PBEsol run on HfTi3Si4 [Pm], Pm order with 30% unlike pairs finished: formation energy = -0.86 eV/atom
PBEsol run on Ni2AgCuPd2 [Amm2] finished: formation energy = 0.36 eV/atom
PBE run on LaAlNb2O8 [C2] (remark: doubtful: it includes the strain energy of another functional's geometry) finished: formation energy = -2.77 eV/atom
LDA run on ScGe2SbTe5 [P3m1] finished: formation energy = -0.41 eV/atom
WC run on VMnFe4 [P-6m2] (remark: doubtful: it includes the strain energy of another functional's geometry) finished: formation energy = 0.03 eV/atom
r²SCAN+rVV10 run on Ge2BiSbTe5 [R3m] (remark: doubtful: it includes the strain energy of another functional's geometry) finished: formation energy = -0.11 eV/atom
MACE-MPA-0 (machine-learned potential) run on LaAl2BO6 [R32] finished: formation energy = -2.73 eV/atom
MACE-MPA-0 (machine-learned potential) run on Li7MnAs4 [P-42m] finished: formation energy = -0.50 eV/atom
PET-MAD-S 1.6 (machine-learned potential) run on Ba2Hf2P3F3 [P-6m2] finished: formation energy = -2.16 eV/atom
r²SCAN run on WCu5 [P6322] finished: formation energy = 0.37 eV/atom
PBE run on La3BiO4Cl4 [I4mm] finished: formation energy = -2.71 eV/atom
PW91 run on GeBiSbSe4 [I-4m2] (remark: doubtful: it includes the strain energy of another functional's geometry) finished: formation energy = -0.20 eV/atom
PBE run on LaMnAsBi [I4/mmm] finished: formation energy = -0.64 eV/atom
MACE-MPA-0 (machine-learned potential) run on MgZn4O5 [R3m] finished: formation energy = -1.80 eV/atom
PW91 run on Sn3Si5Ge8 [Pmm2] finished: formation energy = 0.07 eV/atom
PBE run on Ni2Fe2N [P4/mmm] (remark: doubtful: it includes the strain energy of another functional's geometry) finished: formation energy = -0.02 eV/atom
MACE-MPA-0 (machine-learned potential) run on AlN [P63/mmc], initialized in the NiAs-type phase finished: formation energy = -1.19 eV/atom; vs experiment: AlN (wurtzite, P63mc): formation enthalpy = -318.4 kJ/mol, or -1.65 eV/atom (300 K)
r²SCAN run on SnTi3CGe3 [Cm] finished: formation energy = -0.10 eV/atom
PBEsol run on RuSi [P63/mmc] finished: formation energy = -0.40 eV/atom; vs experiment: RuSi (phase not stated): formation enthalpy = -67 kJ/mol (298 K)
r²SCAN run on VTa2NbC4 [Pmm2] finished: formation energy = -0.66 eV/atom
r²SCAN+D3(BJ) run on AlPO4 [I-42m] finished: formation energy = -2.58 eV/atom; vs experiment: AlPO4 (phase not stated): formation enthalpy = -1733.8 kJ/mol (single crystal, 298 K)
PET-OMat-S (machine-learned potential) run on Mg3Zn3In4N8 [C2] finished: formation energy = -0.04 eV/atom
r²SCAN run on CaVAsO6 [Cm] finished: formation energy = -2.33 eV/atom
PBEsol run on NbTiN2 [C2] finished: formation energy = -1.56 eV/atom